DFT results

L12 MnNi3 [Pm-3m], transition: Curie by r2SCAN linear response => mean-field Curie temperature from linear-response theory 1801 K, Curie-Weiss temperature from linear response 1801 K, energy width of the spin-wave dispersion from a linear-response (LR) calculation 242 meV
Ni3Fe3O8 [R-3m], transition: Curie by r2SCAN linear response => mean-field Curie temperature from linear-response theory 1080 K, Curie-Weiss temperature from linear response -1006 K, energy width of the spin-wave dispersion from a linear-response (LR) calculation 202 meV